Computed values

At the PBEsol level, triclinic PdCuNa₄F₈ in #2 (+2.4% biaxial strain in the (001) plane, other dimensions held) shows a maximum spin magnetic moment on a single atom of 0.693 μ_B, a strain energy of 4.133 meV per atom and a mean in-plane stress σ∥ (positive = tensile) of 1.999 GPa.
At the rVV10 level, cubic perovskite calcium hafnate (at 8 GPa) shows a conduction-band effective mass of 0.51 m₀.
According to PET-OMAD-S+D3(BJ) (machine-learned potential), rhombohedral MoTiLi₂O₆ in #146 has a mean atomic volume of 9.7 Å3/atom.
At the PBEsol level, AgGaOS in P3m1 shows a density of electronic states g(E) within roughly 0.2 eV on either side of the Fermi level of 0.388 states/eV per atom.